First-principles data

| Formula | Space group | Case | Theory | Result | experimental value |
|---|---|---|---|---|---|
| AsBaO<sub>6</sub>V | P2<sub>1</sub>/c | - | DFT-r2SCAN | static dielectric constant 13.0 | - |
| Ni<sub>2</sub>Ta<sub>3</sub>V | Fmm2 | - | DFT-r2SCAN | net magnetic moment 0.00 μB per atom | - |
| CuAlPI | R3m | - | HSE06+D3 | net magnetic moment 0.00 μB per atom | - |
| Ca11LaPd11ScF72 | P1 | - | DFT-r2SCAN | volume 14.1 Å³ per atom | - |
| C<sub>4</sub>N<sub>6</sub>Ni | P4<sub>2</sub>/mnm | - | DFT-r2SCAN | density 1.96 g/cm³; energy above competing phases 323 meV/atom; cohesive energy 5.49 eV/atom | - |
| CsCu<sub>2</sub>I<sub>4</sub>OY(001) surface | Pmma | - | DFT-PBEsol | ionization potential 4.77 eV | - |
| Zr4P2Te3 | P-3m1 | - | r2SCAN+rVV10 | net magnetic moment 0.00 μB per atom | - |
| alpha2-AlTi<sub>3</sub> | - | - | DFT-PBEsol | calculated band gap 0.00 eV | band gap 0 eV (metallic, no gap) |
| Al<sub>2</sub>CaS<sub>4</sub> | Fddd | - | an estimate of Ce³⁺'s light (r2SCAN+U ΔSCF and a learned potential's force constants) | estimated Stokes shift of Ce³⁺ 0.10 eV; estimated width of each of Ce³⁺'s two emission bands at 300 K 124 meV | - |
| Br<sub>2</sub>ClLa(001) surface | P2<sub>1</sub>/m | - | r2SCAN+rVV10 | surface energy 0.25 J/m² | - |
| BiZr8Te15 | Cm | (001) surface, slab: large | RPBE | adsorption energy of H by RPBE 0.17 eV; adsorption energy of N by RPBE -0.96 eV; adsorption energy of H less that of N by RPBE 1.13 eV | - |
| C<sub>2</sub>CaMnO<sub>6</sub> | R-3 | - | r2SCAN+U | volume 11.2 Å³ per atom | - |
| CsSb<sub>2</sub>Sc<sub>6</sub>Te<sub>7</sub> | P-31m | - | r2SCAN+rVV10 | net magnetic moment 0.00 μB per atom | - |
| V2AsSe | P21/m | (101) surface | learned potential, on a structure that it relaxed and DFT didn't | adsorption energy of C by a learned potential, on a structure that it relaxed and DFT didn't 2.83 eV; adsorption energy of O by a learned potential, on a structure that it relaxed and DFT didn't -0.96 eV; adsorption energy of C less that of O by a learned potential, on a structure that it relaxed and DFT didn't 3.79 eV | - |
| TlSc3(BO3)4 | R32 | - | r2SCAN+rVV10 | volume 10.7 Å³ per atom | - |
| Ta3Ru4In2 | I4/mmm | - | DFT-r2SCAN | calculated band gap 0.00 eV | - |